Computed values

ZrCuGe [I4/mmm]; r2SCAN; ab-plane electron-phonon resistivity at room temperature: 12.57 μΩ-cm; c-axis ρe-ph at room temperature: 15.56 μΩ-cm; electron-phonon mass enhancement parameter λ: 0.185; mean free path of electrons at room temperature: 14.53 nm
La2Mg [I4/mmm]; PBEsol; ab-plane electron-phonon resistivity at room temperature: 55.93 μΩ-cm; c-axis ρe-ph at room temperature: 95.01 μΩ-cm; electron-phonon mass enhancement parameter λ: 1.036; mean free path of electrons at room temperature: 1.957 nm
Mg3Y3ZnSi2 [P-62m]; r2SCAN; ab-plane electron-phonon resistivity at room temperature: 69.49 μΩ-cm; c-axis ρe-ph at room temperature: 63.77 μΩ-cm; electron-phonon mass enhancement parameter λ: 0.334; mean free path of electrons at room temperature: 4.749 nm
PtNiY2C [P4/mmm]; r2SCAN; ab-plane electron-phonon resistivity at room temperature: 36.77 μΩ-cm; c-axis ρe-ph at room temperature: 14.63 μΩ-cm; electron-phonon mass enhancement parameter λ: 0.409; mean free path of electrons at room temperature: 6.802 nm